| compound | space group | case | theory | remark | E_vac − E_VBM [eV] |
|---|---|---|---|---|---|
| AlAsPTl | Pm | (010) surface plane, 14.6-Å-thick slab | DFT (LDA) | - | 5.25 |
| ordered InSe0.5S0.5 | P63mc | free-standing 2D crystal, 3L | PBE+D3(BJ) | doubtful | 5.96 |
| 4H-CdI2 | - | free-standing 2D crystal, 2L | DFT (LDA) | - | 6.31 |
| LiNbO3 | C2/c | (001) surface plane, 19.6-Å-thick slab | WC | - | 5.94 |
| zinc-blende BP | F-43m | (110) surface, 6.4 Å film | DFT-PBE | - | 5.76 |
| BiIn | - | thin (110)-oriented layer, approximately 10 Å thick, with P on the outermost Bi sites | DFT-PBE | - | 4.70 |
| ordered In0.25Ga0.75As0.75Sb0.25 | Cm | (010) surface plane, 8.3-Å-thick slab | DFT-PBEsol | - | 4.90 |
| 1T-PtSe2 | P-3m1 | sheet, 2 layers | DFT-PBE | - | 4.71 |
| Al2CS | R3m | (11-20) surface plane, 10.4-Å-thick slab | DFT-PBE | - | 4.75 |
| Li2TaNbO6 | R-3 | (11-20) surface, 10.3 Å film | DFT (LDA) | - | 7.31 |
| diaspore (HAlO2) | Pnma | (010) surface, 5.7 Å film | DFT-PBE | - | 7.20 |
| AsGaIn2Sb2 | P3m1 | (11-20) surface plane, 8.8-Å-thick slab | DFT-r2SCAN | - | 4.87 |
| beta-N4Si3 | P63/m | (0001) surface plane, 7.3-Å-thick slab | DFT (LDA) | - | 5.96 |
| ordered Ge0.5Si0.5O2 | Cmmm | (010) surface plane, 12.2-Å-thick slab | HSE03 | - | 8.81 |
| WSSe | - | neutral S vacancy in a sheet, 36-atom cell | DFT-HSE06 | doubtful | 6.13 |
| ordered Sn0.5Ge0.5Se0.5S0.5 | - | free-standing 2D crystal | DFT-PBEsol | - | 4.82 |